Calculated properties

According to ωB97X-D3(BJ), gaseous NbH3⁺ (doublet, cation of: niobium trihydride) has a shortest Nb–H bond length (central atom to ligand) of 1.698 Å, a longest center-to-ligand Nb–H distance of 1.722 Å, a smallest H–Nb–H bond angle of 66 ° and a θ_max(H–Nb–H) of 113 °.